{"formula": "a stack of amorphous SiO2 on β-Ga2O3(001)", "case": "interface 2", "xc": "HISS", "remark": "one small model of the interface; the same calculation in HSE06 missed its lab check", "valence band offset (VBM of β-Ga2O3 less that of amorphous SiO2) [eV]": -0.08, "conduction band offset (CBM of amorphous SiO2 less that of β-Ga2O3) [eV]": 3.27}